HfSnS2Se2 in P2/m, sheet, 2 layers / PBE+D3(BJ) / work function Φ: 6.07 eV